Computed values

crystal  symmetry  case  theory  remark  result
Ta$_3$TiP$_4$  C2  -  DFT-r2SCAN  -  density of states within about 0.4 eV of the Fermi energy 0.458 states/eV per atom; enthalpy of mixing ΔH$_{mix}$ from the I41md end members TiP and TaP 8.612 meV/atom
TaIrSi  Pnma  Mn substituting for Ta, 1 in 8  DFT-r2SCAN  -  density of states within about 0.4 eV of the Fermi energy 0.361 states/eV per atom; spin polarization near E$_F$ 8.02 %; M$_{tot}$ per cell 3.284 μB; largest on-site spin moment 3.828 μB
Sn5S6Se4  P3m1  neutral Sn vacancy (site 2 of 5), 45-atom cell, from the pure elements  PET-MAD-S 1.6+D3(BJ) (machine-learned potential)  -  ΔE$_f$ 2.91 eV
CsCO3  R-3c  neutral O vacancy, 40-atom cell, from the pure elements  DFT (LDA)  doubtful: it includes the strain energy of another functional's geometry  ΔE$_f$ -1.25 eV
D019 MoCo3  P63/mmc  Cu substituting for Mo, 16.7% Cu  DFT-r2SCAN  -  density of states within about 0.4 eV of the Fermi energy 0.847 states/eV per atom; spin polarization near E$_F$ -28.06 %; M$_{tot}$ per cell 12.8 μB; largest on-site spin moment 1.220 μB
SrLa$_3$Ag$_2$Zn$_2$  Cm  -  DFT-HSE06  -  computed energy band gap 0.00 eV
Mg$_2$Hg$_3$Zn$_2$SbTe$_6$  P1  well-separated dopants  DFT-HSE06  doubtful: the cells may differ in a second way, such as a distortion that only some of them made, so their differences needn't come from the stated change  computed largest energy gap near the Fermi level 0.992 eV
Ca$_6$RuO$_8$  I4/mmm  Ru$_{\mathrm{Ca}}^{×}$ defect, 30 atoms/cell  DFT-HSE06  -  M$_{tot}$ per cell 4 μB; largest on-site spin moment 1.361 μB